{"formula": "amorphous multicomponent oxide with In, Ga and Zn cations in a mole ratio of 1:1:4", "case": "O atom (bonded to 2 In and 1 Ga; 3.14 Å from the defect) at an O vacancy (charge +2; the missing O was bonded to 1 In, 1 Ga and 1 Zn; nearest metals Ga at 1.9 Å, In at 2.1 Å, Zn at 2.3 Å, Zn at 3.2 Å and Zn at 3.3 Å)", "xc": "HSE06 on r²SCAN geometries", "remark": "such values missed their lab check; a learned potential made the glass; includes a lasting rearrangement of the glass", "quadrupole coupling C_Q of ¹⁷O [MHz]": 5.39}